First-principles data

crystal; space group; system; method; result
GeMnRhTi; F-43m, #216; +1.6% equibiaxial strain in (001); hybrid DFT (HSE06); lowest zone-centre optic mode frequency (negative when imaginary) 208.3 1/cm
GaI4MoO; C2, #5; -; LC-ωPBE; largest on-site spin moment 0.695 μB